Calculated properties

When octafluorocyclobutane adsorbed on hydroxylated β-Ga2O3(010), with 5.8 terminal OH and 5.8 bridging OH per nm² (coverage 0.73 per nm², intact) is calculated with r²SCAN+rVV10, the nearest nonbonded approach of adsorbate F to surface Ga is 2.66 Å and the largest Δd(C-F) on adsorption is 0.011 Å.